Simulation summary

When GaRhCa2N (space group P4/mmm) is calculated with HSE06 hybrid DFT, the compression modulus is 79 GPa. When ordered Ga2Si0.5Ge0.5Te (space group I-4) is calculated with r2SCAN meta-GGA, the volumetric mass density is 5.038 g/cm³, the average nearest-neighbor distance is 2.492 Å, the lattice parameter a is 5.934 Å, the c-axis lattice parameter is 11.88 Å, the average distance between Si and its 4 nearest neighbours is 2.403 Å and the average distance between Ge and its 4 nearest neighbours is 2.435 Å. We ran DFT-LDA on In5Ag (space group P-62m) and found that its DOS within ~0.2 eV of EF is 0.412 states/eV per atom. When CuCsC2 (space group P4/mmm) is calculated with LDA+SOC, the minimum optical phonon frequency ω_min at the Γ point (imaginary modes negative) is 20.59 cm-1. We ran DFT (PBEsol) on WCaSe4 (space group I41/a) and found that its volumetric mass density is 5.576 g/cm³, its average nearest-neighbor distance is 2.442 Å, its lattice parameter a is 6.400 Å, its c-axis lattice parameter is 15.70 Å and its mean nearest-neighbour distance of Se is 2.324 Å. When Fr2AgCl5 (space group P4/mmm) is calculated with HSE06 hybrid DFT (remark: doubtful: it relaxed to a cell whose proportions differ from the given one's by over 8%), the minimum optical phonon frequency ω_min at the Γ point (imaginary modes negative) is 23.36 cm-1. We ran PET-OMAD-S (machine-learned potential) on InAlGa3PAs4 (space group Cm) and found that its heat of formation is -0.3 eV per atom. We ran HSE12s on Mn3FeB2 (space group Fmm2) ((001) biaxial strain, ε = +1%) and found that its cell volume per atom is 8 Å3/atom.